Simulation summary

Crystal & Space group & Case & Functional & Remark & Result & lab value \\
\hline
ScHfSi & I4/mmm & - & r²SCAN & - & net spin moment 0.11 μ_B/atom & - \\
Ba5Zr2P3 & P-6m2 & - & r²SCAN & the magnetic order is undecided & net spin moment 0.06 μ_B/atom & - \\
tetragonal TiTcO4 & No. 109 & - & HSE06 & - & calculated direct gap Eg^dir 1.78 eV; ρ 5.45 g/cm^3; decomposition energy (negative if stable) 19 meV atom⁻¹ & - \\
tetragonal Cr2GeO6 & No. 136 & bands: r2scan, kelvin: 600 & r2SCAN+DMFT on the frontier bands at 600 K & - & single-axis instantaneous local moment (frontier-band DMFT) 1.99 Bohr magnetons & - \\
monoclinic Ca2Fe2As3P & No. 6 & - & r²SCAN & - & ρ 4.75 g/cm^3; decomposition energy (negative if stable) 31 meV atom⁻¹; atomization energy per atom 3.96 eV/atom; density of states at the Fermi energy 0.05 per eV per atom & - \\
NiCoMnMo4B7N7S8Cl6 & P-3 & (0001) surface & r2SCAN+rVV10 & - & surface energy γ 0.11 J/m^2 & - \\
Ba3Fe2Sc2As2O5 & I4/mmm & - & r²SCAN & - & ρ 5.69 g/cm^3; decomposition energy (negative if stable) -7 meV atom⁻¹; atomization energy per atom 5.59 eV/atom & - \\
orthorhombic VNi3P3 & No. 31 & - & r2SCAN+rVV10 & - & ΔEf -0.57 eV/atom & - \\
trigonal ZrIBr & No. 157 & - & r²SCAN & - & ΔEf -1.20 eV/atom & - \\
rhombohedral Ta8MnB18 & No. 166 & - & r²SCAN & - & ΔEf -0.66 eV/atom & - \\
monoclinic HgBeO2 & No. 4 & - & r2SCAN+rVV10 & - & ρ 8.52 g/cm^3; decomposition energy (negative if stable) 76 meV atom⁻¹; atomization energy per atom 4.24 eV/atom & - \\
rhombohedral La3MoO6 & No. 148 & - & r2SCAN+U & - & compression modulus 124 GPa & - \\
cubic Fe2RuPd & No. 225 & - & r²SCAN & - & average volume per atom 13.4 Å³/atom & - \\
Sc3RhB2 & Pmmm & - & r²SCAN & - & ΔEf -0.77 eV/atom & - \\
cubic Th2ZnIn & No. 225 & - & r²SCAN & - & average volume per atom 27.2 Å³/atom & - \\
η-Mn3N2 & - & - & r²SCAN & - & ρ 6.05 g/cm^3; atomization energy per atom 4.44 eV/atom; density of states at the Fermi energy 0.28 per eV per atom & - \\
orthorhombic W4MnB4 & No. 71 & - & r²SCAN & - & net spin moment 0.00 μ_B/atom & - \\
triclinic Ag2Cu2O2(SeO3) & No. 2 & - & r2SCAN+rVV10 & - & ΔEf -0.58 eV/atom & - \\
orthorhombic TiCoH3 & No. 63 & - & r²SCAN & - & max. atomic moment 1.00 Bohr magnetons; saturation magnetisation μ_0M_s 0.00 T; magnitude of the spin polarisation of the Fermi-level density of states 0.00 %; ferromagnetic stabilization energy relative to the lowest competing magnetic order -28 meV per magnetic atom & - \\
triclinic AgGeSiTe4 & No. 1 & - & r2SCAN+rVV10 & - & net spin moment 0.00 μ_B/atom & - \\
SrBiNbO5 & Pna21 & - & r²SCAN & - & net spin moment 0.00 μ_B/atom & - \\
rhombohedral Ni2Pd2Pt & No. 166 & double counting: fixed, bands: pbesol, kelvin: 600 & PBEsol+DMFT at 600 K with a fixed double counting, paramagnetic & - & DMFT-calculated electronic gap of the paramagnet 0.0 eV; DMFT mass enhancement 1/Z 1.93; γ_DMFT per f.u. 49.3 mJ/(mol K²); maximum single-axis long-lived local moment of the paramagnetic phase from DMFT 0.56 Bohr magnetons; largest instantaneous local magnetic moment along one axis from DMFT 1.08 Bohr magnetons & - \\
tetragonal BaZn3O4 & No. 140 & - & r²SCAN & - & net spin moment 0.00 μ_B/atom & - \\
tetragonal CuPdO2 & No. 141 & - & r2SCAN+U & - & compression modulus 172 GPa & - \\
monoclinic Hf4S5 & No. 8 & - & r2SCAN+rVV10 & - & ρ 8.80 g/cm^3; decomposition energy (negative if stable) 2 meV atom⁻¹; atomization energy per atom 6.45 eV/atom; density of states at the Fermi energy 0.20 per eV per atom & - \\
cubic NiZnAs & No. 216 & - & a learned potential, on a structure that the potential relaxed and DFT didn't & - & V_MLIP (MLIP-relaxed geometry, not DFT-relaxed) 14.71 Å³/atom; MLFF formation energy E_form of the MLFF-optimised structure without DFT re-optimisation -0.283 eV/atom; energy relative to competing phases from a machine-learning potential, on a geometry optimized with the potential but not with DFT 11 meV atom⁻¹ & - \\
orthorhombic Pb2TiO5 & No. 71 & - & r2SCAN+rVV10 & - & ρ 8.79 g/cm^3; decomposition energy (negative if stable) 289 meV atom⁻¹; atomization energy per atom 4.89 eV/atom; density of states at the Fermi energy 0.42 per eV per atom & - \\
CaIrO3-type Al2O3 & Cmcm & - & r²SCAN & - & ΔEf -3.02 eV/atom & Al2O3 (α, R-3c): formation enthalpy = -1669.8 kJ/mol (298 K) \\
Ni4Mo11N16 & P3m1 & - & r²SCAN & - & average volume per atom 9.9 Å³/atom & - \\
YMgRh2IrZn & Cm & - & r²SCAN & - & ρ 9.53 g/cm^3; decomposition energy (negative if stable) 69 meV atom⁻¹; atomization energy per atom 4.80 eV/atom; density of states at the Fermi energy 0.84 per eV per atom & - \\
triclinic Cu2RuO5 & No. 2 & - & r²SCAN & - & ΔEf -0.79 eV/atom & - \\
MgBe2P2 & P-3m1 & - & AFQMC on cohesion (against r2SCAN) & - & ΔE_coh (AFQMC − DFT) -0.05 eV/atom & - \\